Formula & Symmetry & Theory & Remark & Result & measured \\
\hline
cubic Ca(110) grown on orthorhombic Ca$_{3}$GeO(121) & - & r2SCAN+rVV10 & this method failed a lab check: work of separation & work of separation 1.06 J/m² & - \\
monolayer MoTe2 on Pt3Sn(111) & - & r2SCAN+rVV10 with HSE06 band edges & this method failed a lab check: a barrier's change between two contacts, against spectra & electron barrier 0.661 eV; hole barrier 0.715 eV & - \\
eulytine-type Bi$_{4}$Ge$_{3}$O$_{12}$(110) grown on cubic Si(110) & - & r2SCAN+rVV10 & - & work of separation 2.09 J/m²; shortest distance across 1.65 Å; interface dipole -1.12 eV & - \\
PtSTe on GaSe & - & r2SCAN+rVV10 with HSE06 band edges & this method failed a lab check: barrier for holes & hole barrier from the lower sheet into the upper -1.37 eV & - \\
Fm-3m KF(100) on P63/m Si3N4(10-10) & - & r2SCAN+rVV10 & - & work of separation 1.50 J/m²; shortest distance across 1.69 Å; interface dipole -3.55 eV & - \\
Cd$_{x}$Zn$_{1-x}$O (x = 0.25)/Mg$_{0.3125}$Cd$_{0.1875}$Zn$_{0.5}$O heterostructure, pseudomorphic on In$_{0.3125}$Ga$_{0.6875}$N(0001) & - & HSE06 + spin-orbit coupling & - & electron barrier from the first layer into the second 0.500 eV; theoretical first layer's gap 1.90 eV; theoretical second layer's gap 2.69 eV & - \\
cubic InP(110) on top of antiferroelectric PbZrO$_{3}$(100), fit 2 & - & r2SCAN+rVV10 with HSE06 band edges & - & valence offset (film less substrate) 0.677 eV; conduction offset (film less substrate) -1.47 eV & - \\
W(110) on top of N-terminated TaN(0001) (tungsten carbide structure) & - & r2SCAN+rVV10 & - & work of separation 5.77 J/m²; work of adhesion (at most twice the metal's surface energy) 5.77 J/m²; contact angle 61.7 degrees; spacing 1.52 Å & - \\
trigonal SrMg$_{2}$As$_{2}$(10$\bar{1}$1) grown on tetragonal CuInS$_{2}$(103) & - & r2SCAN+rVV10 & - & work of separation 0.893 J/m²; shortest distance across 2.39 Å; interface dipole -2.39 eV & - \\
cubic ZnTe(110) grown on cubic TiPtGe(110) & - & r2SCAN+rVV10 & - & work of separation 2.03 J/m²; shortest distance across 2.43 Å; interface dipole -0.275 eV & - \\
orthorhombic LiB$_{3}$O$_{5}$(210) grown on layered perovskite Ca$_{3}$Ti$_{2}$O$_{7}$(100) & - & r2SCAN+rVV10 & - & work of separation 1.19 J/m²; shortest distance across 1.38 Å; interface dipole 1.84 eV & - \\
monoclinic HfSe$_{3}$(001) grown on monoclinic VS$_{4}$(010) & - & r2SCAN+rVV10 & - & work of separation 0.236 J/m²; shortest distance across 3.23 Å; interface dipole 0.388 eV & - \\
P63/mmc Hf(10-10) on Ima2 Ca2Al2O5(110) & - & r2SCAN+rVV10 with HSE06 band edges & this method failed a lab check: a barrier's change between two metals on one substrate & electron barrier 1.81 eV; hole barrier 3.48 eV & - \\
body-centered cubic W(110) grown on M'-type GdTaO$_{4}$(010) & - & r2SCAN+rVV10 & - & shortest distance across 2.11 Å; interface dipole 1.22 eV & - \\
cubic PdCu$_{3}$(100) grown on triclinic HfZrO$_{4}$(001) [baddeleyite (001)] & - & r2SCAN+rVV10 & - & shortest distance across 1.94 Å; interface dipole 0.480 eV & - \\
P63/mmc InGaO3(0001) on Cmcm Ta3N5(110) & - & r2SCAN+rVV10 & - & work of separation 2.00 J/m²; shortest distance across 1.88 Å; interface dipole -0.908 eV & - \\
cubic MgAg(100) grown on hexagonal Ru(0001), fit 2 & - & r2SCAN+rVV10 & - & work of separation 2.90 J/m²; shortest distance across 2.67 Å; contact potential -1.70 eV & - \\
tetragonal Sn(101) grown on FeSi-type PdGa(111) & - & r2SCAN+rVV10 & - & work of separation 2.20 J/m²; shortest distance across 2.62 Å & - \\
trigonal HfS$_{2}$(0001) grown on 4H SiC(0001)B, fit 2 & - & r2SCAN+rVV10 & - & work of separation 0.792 J/m²; shortest distance across 2.21 Å; interface dipole 0.178 eV & - \\
tetragonal ZnP$_{2}$(001) on top of orthorhombic CsCuO(100) & - & r2SCAN+rVV10 with HSE06 band edges & - & valence offset (film less substrate) -0.559 eV; conduction offset (film less substrate) -0.621 eV & - \\
cubic TiN(100)/cubic HfO$_{2}$(110) Schottky contact, fit 2 & - & r2SCAN+rVV10 with HSE06 band edges & this method failed a lab check: a barrier's change between two metals on one substrate & electron barrier 1.31 eV; hole barrier 4.12 eV & TiN on HfO2: Schottky barrier for electrons 2.6 eV (polycrystalline ALD film); TiN on HfO2 (monoclinic): Schottky barrier for holes 3.7 eV (film, insulator valence band edge below metal Fermi level, photoelectron spectroscopy) \\
cubic Nb$_{3}$Pt(100)/orthorhombic Sb$_{2}$Se$_{3}$(100) Schottky contact & - & r2SCAN+rVV10 with HSE06 band edges & this method failed a lab check: a barrier's change between two metals on one substrate & electron barrier 0.341 eV; hole barrier 1.00 eV & - \\
Cu$_{2}$Mg$_{3}$(AsO$_{4}$)$_{3}$ & C2/c & r2SCAN+rVV10 & - & density 4.36 g/cm³; energy above competing phases -17 meV/atom; cohesive energy 4.73 eV/atom & - \\
Cd(0001) on top of ZrSiO$_{4}$(101) (zircon structure) & - & r2SCAN+rVV10 & - & spacing 2.52 Å & - \\
Cmcm ScGe(010) on P3m1 CuScS2(11-20) & - & r2SCAN+rVV10 with HSE06 band edges & this method failed a lab check: a barrier's change between two metals on one substrate & electron barrier 0.468 eV; hole barrier 1.38 eV & - \\
HfCuSiAs & P4/nmm & r2SCAN meta-GGA & - & theoretical band gap 0.0 eV & - \\
P63mc InN(11-20) on Fm-3m CsF(100) & - & r2SCAN+rVV10 with HSE06 band edges & - & valence offset (film less substrate) 4.00 eV; conduction offset (film less substrate) -2.66 eV & - \\
tetragonal Cu$_{2}$CdSnS$_{4}$(001) grown on cubic CdF$_{2}$(110) & - & r2SCAN+rVV10 & - & work of separation 0.634 J/m²; shortest distance across 2.12 Å; interface dipole 0.129 eV & - \\
AgSr/a-SiO$_{2}$ & - & r2SCAN meta-GGA & a learned potential made the glass & effective work function 2.93 eV; work function of the parted electrode 2.48 eV; unrelaxed work of separation 2.04 J/m² & - \\
I-43d Bi4Ge3O12(110) on F-43m InP(110) & - & r2SCAN+rVV10 & - & work of separation 0.800 J/m²; shortest distance across 2.06 Å; interface dipole -0.409 eV & - \\
Fm-3m Co2MnGa(100) on C2/m Al2O3(100) & - & r2SCAN+rVV10 & - & shortest distance across 2.09 Å; interface dipole 1.10 eV & - \\
Ba$_{x}$Sr$_{1-x}$TiO$_{3}$ (x = 0.5)/SrTiO$_{3}$ heterostructure, pseudomorphic on KTaO$_{3}$(001) & - & a dielectric-dependent hybrid + spin-orbit coupling & this method failed a lab check: barrier for electrons & electron barrier from the first layer into the second 0.159 eV & - \\